Simulation summary

According to rev-vdW-DF2//r²SCAN+rVV10, the etch reaction CoF2(s) + 2 Hacac(g) → Co(acac)2(g) + 2 HF(g) of CoF<sub>2</sub> in its bulk form (P42/mnm) (remark: only r2SCAN+rVV10 has a lab check's verdict; another spin state is close in energy) has an overall reaction energy per atom removed of 1.07 eV.
According to ωB97M-V//r²SCAN+rVV10, the reaction Al* + 3 F* + 2 NH3(g) → AlF(NH2)2(g) + 2 HF(g) at the added Al atom (originally bonded to 5 F) on α-AlF<sub>3</sub>(01-12) + 1 AlF<sub>3</sub> (1.92 nm² supercell) (remark: r2SCAN+rVV10 missed its lab check on which materials etch) has an overall reaction energy per atom removed of 5.13 eV.
At the RPBE//r²SCAN+rVV10 level, the etch reaction SnF4(s) + 2 H2(g) → SnH2F2(g) + 2 HF(g) of bulk SnF4 (I4/mmm) (remark: only r2SCAN+rVV10 has a lab check's verdict) shows an overall reaction energy per atom removed of 0.65 eV.
At the RPBE//r²SCAN+rVV10 level, the etch reaction CdF2(s) + 2 NH3(g) → CdF2(NH3)2(g) of CdF<sub>2</sub> in its bulk form (Fm-3m) (remark: only r2SCAN+rVV10 has a lab check's verdict) shows an overall reaction energy per atom removed of 0.51 eV.
At the rev-vdW-DF2//r²SCAN+rVV10 level, the reaction Hf* + 4 F* + 2 Hhfac(g) → Hf vacancy + HfF2(hfac)2(g) + 2 HF(g) at a top Hf atom (originally bonded to 6 F; already out on the surface, 6.3 Å from its lattice site) on fluorinated monoclinic HfO2(-111), with 18.3 F per nm² (in a rebuilt form of the surface, 1.31 nm² cell) (remark: r2SCAN+rVV10 missed its lab check on which materials etch; the surface has many rebuilt forms, and lower ones may exist; the surface is metastable, as it has a lower form) shows an overall reaction energy per atom removed of 1.72 eV.
According to rev-vdW-DF2//r²SCAN+rVV10, the etch reaction InF3(s) + Hdmae(g) → InF2(dmae)(g) + HF(g) (dmae = 2-dimethylaminoethoxide) of InF<sub>3</sub> in its bulk form (R-3c) (remark: only r2SCAN+rVV10 has a lab check's verdict) has an overall reaction energy per atom removed of 2.13 eV.
According to HSE06-D3(BJ)//r²SCAN+rVV10, the reaction La* + 3 Cl* + 2 NMe3(g) → La vacancy + LaCl3(NMe3)2(g) at a top La atom (originally bonded to 8 Cl) on LaCl<sub>3</sub>(10-10) surface (1.96 nm² supercell) (remark: not checked against measurements) has an overall reaction energy per atom removed of 2.42 eV.
According to RPBE//r²SCAN+rVV10, the etch reaction CuCl2(s) + 2 Hacnac(g) → Cu(acnac)2(g) + 2 HCl(g) (acnac = 4-iminopent-2-en-2-olate) of CuCl<sub>2</sub> in its bulk form (C2/m) (remark: only r2SCAN+rVV10 has a lab check's verdict) has an overall reaction energy per atom removed of 0.69 eV.
According to rev-vdW-DF2//r²SCAN+rVV10, the etch reaction MgCl2(s) + SMe2(g) → MgCl2(SMe2)(g) of MgCl<sub>2</sub> in its bulk form (R-3m) (remark: only r2SCAN+rVV10 has a lab check's verdict) has an overall reaction energy per atom removed of 1.49 eV.
At the r²SCAN+rVV10 level, the etch reaction GaF3(s) + CF3COOH(g) → GaF2(CF3COO)(g) + HF(g) of GaF<sub>3</sub> in its bulk form (R-3c) shows an overall reaction energy per atom removed of 2.58 eV.
According to RPBE//r²SCAN+rVV10, the reaction Co* + 2 Cl* + 2 PEt3(g) → CoCl2(PEt3)2(g) at the added Co atom (originally bonded to 4 Cl) on CoCl<sub>2</sub>(10-14) with an extra CoCl<sub>2</sub> formula unit (1.49 nm² supercell) (remark: not checked against measurements; another spin state is close in energy; its electronic state is in doubt) has an overall reaction energy per atom removed of -1.69 eV.
At the RPBE//r²SCAN+rVV10 level, the etch reaction LiF(s) + 2 THF(g) → LiF(THF)2(g) of LiF in its bulk form (Fm-3m) (remark: only r2SCAN+rVV10 has a lab check's verdict) shows an overall reaction energy per atom removed of 1.23 eV.
At the ωB97M-V//r²SCAN+rVV10 level, the reaction Mg* + 2 F* + 2 NMe3(g) → Mg vacancy + MgF2(NMe3)2(g) at a top Mg atom (originally bonded to 5 F) on MgF<sub>2</sub>(110) surface (1.58 nm² supercell) (remark: not checked against measurements) shows an overall reaction energy per atom removed of 3.46 eV.
At the rev-vdW-DF2//r²SCAN+rVV10 level, the etch reaction NiF2(s) + HI(g) → NiFI(g) + HF(g) of bulk NiF2 (P42/mnm) (remark: only r2SCAN+rVV10 has a lab check's verdict) shows an overall reaction energy per atom removed of 1.65 eV.
At the ωB97M-V//r²SCAN+rVV10 level, the reaction Sn* + 4 F* + 2 PMe3(g) → Sn vacancy + SnF4(PMe3)2(g) at a top Sn atom (originally bonded to 5 O and 1 F) on SnO<sub>2</sub>(110) (rutile, fluorinated, F coverage 9.3 nm⁻²) (1.29 nm² supercell) (remark: not checked against measurements; sensitive to the slab's thickness) shows an overall reaction energy per atom removed of 3.52 eV.
At the ωB97M-V//r²SCAN+rVV10 level, the reaction Hf* + 4 F* + 4 C2H6(g) → Hf vacancy + Hf(C2H5)4(g) + 4 HF(g) at a top Hf atom (originally bonded to 6 F) on HfF<sub>4</sub>(-111) surface (1.78 nm² supercell) (remark: r2SCAN+rVV10 missed its lab check on which materials etch) shows an overall reaction energy per atom removed of 12.90 eV.
According to r²SCAN+rVV10, the reaction Y* + 3 F* + Si(CH3)3(OCH3)(g) → Y vacancy + YF2(OCH3)(g) + SiF(CH3)3(g) at a top Y atom (originally bonded to 3 O and 3 F) on F-covered bixbyite Y<sub>2</sub>O<sub>3</sub>(111) with 3.1 F atoms per nm² (1.94 nm² supercell) (remark: this method missed its lab check on which materials etch) has an overall reaction energy per atom removed of 8.76 eV.
At the ωB97M-V//r²SCAN+rVV10 level, the reaction In* + 3 F* + 2 Hdmae(g) → In vacancy + InF(dmae)2(g) + 2 HF(g) (dmae = 2-dimethylaminoethoxide) at a top In atom (originally bonded to 3 O and 3 F) on F-covered bixbyite In<sub>2</sub>O<sub>3</sub>(111) with 3.4 F atoms per nm² (1.78 nm² supercell) (remark: r2SCAN+rVV10 missed its lab check on which materials etch) shows an overall reaction energy per atom removed of 5.33 eV.
According to r²SCAN+rVV10, the reaction Mg* + 2 F* + HCl(g) → Mg vacancy + MgFCl(g) + HF(g) at a top Mg atom (originally bonded to 3 O and 3 F) on fluorinated MgO(111), with 13.1 F per nm² (1.22 nm² supercell) (remark: this method missed its lab check on which materials etch) has an overall reaction energy per atom removed of 6.94 eV.
According to rev-vdW-DF2//r²SCAN+rVV10, the reaction Pb* + 2 F* + 2 HBr(g) → Pb vacancy + PbBr2(g) + 2 HF(g) at a top Pb atom (originally bonded to 7 F) on β-phase PbF<sub>2</sub>(111) (1.35 nm² supercell) (remark: r2SCAN+rVV10 missed its lab check on which materials etch; may include a rearrangement of the surface; the vacancy's form may be peculiar to r2SCAN+rVV10) has an overall reaction energy per atom removed of 2.17 eV.
According to r²SCAN+rVV10, the reaction Zn* + 2 Cl* + 2 pyridine(g) → Zn vacancy + ZnCl2(py)2(g) (py = pyridine) at a top Zn atom (originally bonded to 4 Cl) on (100) crystal face of the δ form of ZnCl<sub>2</sub> (1.82 nm² supercell) (remark: not checked against measurements) has an overall reaction energy per atom removed of 0.39 eV.
According to RPBE//r²SCAN+rVV10, the reaction Hf* + 4 Cl* + 4 H2O(g) → Hf vacancy + Hf(OH)4(g) + 4 HCl(g) at a top Hf atom (originally bonded to 4 O and 3 Cl) on chlorine-terminated m-HfO<sub>2</sub>(-111) with a Cl surface density of 9.2 nm⁻² (1.31 nm² supercell) (remark: r2SCAN+rVV10 missed its lab check on which materials etch; includes the strain of a crowded layer; may include a rearrangement of the surface) has an overall reaction energy per atom removed of -0.95 eV.
At the r²SCAN+rVV10 level, the etch reaction LaF3(s) + 3 CF3COOH(g) → La(CF3COO)3(g) + 3 HF(g) of LaF<sub>3</sub> in its bulk form (P-3c1) shows an overall reaction energy per atom removed of 4.20 eV.
At the rev-vdW-DF2//r²SCAN+rVV10 level, the etch reaction MnCl2(s) + 2 HCOOH(g) → Mn(HCOO)2(g) + 2 HCl(g) of bulk MnCl2 (R-3m) (remark: only r2SCAN+rVV10 has a lab check's verdict) shows an overall reaction energy per atom removed of 2.33 eV.
According to RPBE//r²SCAN+rVV10, the reaction Pd* + 2 Cl* + 2 PMe3(g) → Pd vacancy + PdCl2(PMe3)2(g) at a top Pd atom (originally bonded to 4 Cl) on (110)-oriented α-PdCl<sub>2</sub> (1.55 nm² supercell) (remark: not checked against measurements) has an overall reaction energy per atom removed of -1.50 eV.